Simulation summary

Within r2SCAN+rVV10, wurtzite GaN alloyed with Li and Si at 8.33% and 16.7% of the cation sites, respectively (fully relaxed Ga36Si8Li4N48 supercell, one special quasi-random structure) is found to have a mean Born effective charge of Ga, ⊥ c of 2.64 e, a mean Z*_∥(Ga), parallel to c of 2.78 e, a mean Born effective charge of Si, ⊥ c of 3.18 e, a mean Z*_∥(Si), parallel to c of 3.17 e, a mean Born effective charge of Li, ⊥ c of 0.92 e and a mean Z*_∥(Li), parallel to c of 0.99 e. Within r²SCAN, the C_Ge–H_i complex in diamond-cubic germanium in Fd-3m (at the measured lattice, charge -1, C3v symmetry, local vibrational mode: the 3rd highest of 4, 2-fold degenerate) is found to have a deuterium isotopic shift Δν in the harmonic approximation (D substituted for the defect H) of -14.3 cm-1, a H/D wavenumber ratio in the harmonic approximation on deuteration of the defect of 1.026 and a ¹²C→¹³C isotope shift of the harmonic frequency for the defect's C atom of -20.1 cm-1.